{"formula": "orthorhombic LaCrO3 (001)/rhombohedral LaAlO3 (10-14) junction", "xc": "r2SCAN+rVV10", "ideal work of separation [J/m^2]": 3.87, "minimum distance across the interface d_min [Å]": 1.89, "interface dipole Δ [eV]": -0.122}
{"formula": "MgNb2O4", "sg": "Pnnm", "xc": "GGA-PBEsol", "volume [Å^3/atom]": 11.1}
{"formula": "AlNa2Si3ON5", "sg": "P31", "xc": "r²SCAN", "net magnetic moment μ [μB/atom]": 0.00}
{"formula": "amorphous B2Hf2O7 on GaN", "xc": "r²SCAN", "remark": "a learned potential made the glass", "dielectric layer mass density [g cm⁻³]": 5.60, "electronic contribution to the insulator's dielectric constant": 3.05}
{"formula": "ErSi–SiGe (100) interface", "xc": "r2SCAN with HSE06 band edges", "remark": "4f levels left out", "n-type barrier height [eV]": 0.589, "p-type barrier height [eV]": 0.445}
{"formula": "Pd on AlSb(001)", "xc": "r²SCAN", "interface energy E_int [J/m^2]": -2.40}
{"formula": "cubic CuI (110)/rhombohedral CuInO2 (01-12) junction", "xc": "r2SCAN+rVV10", "ideal work of separation [J/m^2]": 0.631, "minimum distance across the interface d_min [Å]": 2.06, "interface dipole Δ [eV]": 0.333}
{"formula": "cubic CsF (100)/rhombohedral RbErS2 (0001) junction", "xc": "r2SCAN+rVV10", "ideal work of separation [J/m^2]": 0.334, "minimum distance across the interface d_min [Å]": 2.62, "interface dipole Δ [eV]": 1.66}
{"formula": "Hf3Y/a-ZrO2 interface", "xc": "r²SCAN", "remark": "a learned potential made the glass; this method failed a lab check: effective work function on HfO₂", "gate electrode EWF [eV]": 3.61}
{"formula": "cubic AgCl (100) on a tetragonal TeO2 (100) substrate", "xc": "r2SCAN+rVV10 with HSE06 band edges", "ΔE_v (AgCl relative to TeO2) [eV]": 1.07, "ΔE_c (AgCl relative to TeO2) [eV]": -0.698}
{"formula": "R-3m PtCoO2(01-12) on P42/mnm SnO2(110), fit 3", "xc": "r2SCAN+rVV10", "minimum distance across the interface d_min [Å]": 1.85, "interface dipole Δ [eV]": -1.08}
{"formula": "Fm-3m CsF(100) on I4/mmm Na2HgO2(001)", "xc": "r2SCAN+rVV10", "ideal work of separation [J/m^2]": 0.306, "minimum distance across the interface d_min [Å]": 2.43, "interface dipole Δ [eV]": -0.335}
{"formula": "orthorhombic AlGaN2 (010) [wurtzite (10-10)] on an orthorhombic Al4CO4 (110) substrate", "xc": "r2SCAN+rVV10 with HSE06 band edges", "ΔE_v (AlGaN2 relative to Al4CO4) [eV]": -0.356, "ΔE_c (AlGaN2 relative to Al4CO4) [eV]": -1.18}
{"formula": "orthorhombic NiB (110)/monoclinic HfO2 (111)", "xc": "r2SCAN+rVV10 with HSE06 band edges", "remark": "this method failed a lab check: a barrier's change between two metals on one substrate", "n-type barrier height [eV]": 1.79, "p-type barrier height [eV]": 3.87}
{"formula": "Fm-3m InTe(100) on Fm-3m KCl(100)", "xc": "r2SCAN+rVV10 with HSE06 band edges", "remark": "this method failed a lab check: a barrier's change between two metals on one substrate", "n-type barrier height [eV]": 2.95, "p-type barrier height [eV]": 3.64}
{"formula": "magnetoplumbite-type strontium hexagallate", "xc": "r²SCAN", "modulus of elasticity in shear [GPa]": 85, "modulus of elasticity [GPa]": 224}